Calculated properties

Compound & Symmetry & Theory & Result \\
\hline
orthorhombic HfPd6Cu5 & Cmmm & r²SCAN & field gradient Vzz (Hf) 3.02 ×10²¹ V/m²; field gradient's asymmetry (Hf) 0.99; quadrupole coupling size (Hf) 246 MHz; highest NQR line (Hf) 47.3 MHz \\
monoclinic Sn2P2O7 & C2/c & HSE06 & calculated band gap 3.39 eV \\
orthorhombic TmAlS3 & Ama2 & r2SCAN+rVV10 shifted to the HSE06 gap & refractive index at long wavelengths 2.18; electronic permittivity 4.74; refractive index at 589 nm 2.27; birefringence at long wavelengths 0.078; birefringence at 589 nm 0.090; Abbe number 18 \\
tetragonal BaPt3In4 & P4/mmm & r²SCAN & quadrupole coupling size (In) 53.3 MHz; highest NQR line (In) 8.83 MHz \\
RhIr2Zn5 & I4/mmm & r²SCAN & electrons per atom (filled shells, Rh 4d) 8.8; band centre from the Fermi level (filled shells, Rh 4d) -2.30 eV; electrons per atom (filled shells, Ir 5d) 8.5; band centre from the Fermi level (filled shells, Ir 5d) -2.64 eV; electrons per atom (filled shells, Zn 3d) 10; band centre from the Fermi level (filled shells, Zn 3d) -7.44 eV \\
rhombohedral LaPd6B & R-3m & r²SCAN & reflectance (450 nm) 46 %; reflectance (550 nm) 45 %; reflectance (633 nm) 51 %; reflectance (650 nm) 52 % \\
monoclinic Y6C2ON2 & C2/m & r²SCAN & mean Bader basin volume (Y) 15.2 Å³; mean Bader basin volume (C) 19.7 Å³; mean Bader basin volume (O) 14.8 Å³; mean Bader basin volume (N) 17.2 Å³ \\
Ca4AsNSe & I4mm & r²SCAN & mean electron mass 0.42 electron masses \\
monoclinic Tl2BaThSe4 & P2/m & r2SCAN+rVV10 & mean Bader basin volume (Tl) 33.2 Å³; mean Bader basin volume (Ba) 27.2 Å³; mean Bader basin volume (Th) 22.8 Å³; mean Bader basin volume (Se) 36.8 Å³ \\
monoclinic Mg3PdGa3 & C2/m & r²SCAN & elastic constant (C11) 143 GPa; elastic constant (C12) 45.3 GPa; elastic constant (C13) 46.5 GPa; elastic constant (C22) 67.0 GPa; elastic constant (C23) 48.4 GPa; elastic constant (C33) 136 GPa \\
monoclinic Sr4Ca3Au2 & C2/m & r²SCAN & energy of formation -0.40 eV per atom \\
TlAlF4 & I4/mcm & r²SCAN & field gradient Vzz (Tl) 3.28 ×10²¹ V/m²; field gradient's asymmetry (Tl) 0.00; field gradient Vzz (Al) -2.25 ×10²¹ V/m²; field gradient's asymmetry (Al) 0.00; quadrupole coupling size (Al) 7.99 MHz; highest NQR line (Al) 2.40 MHz \\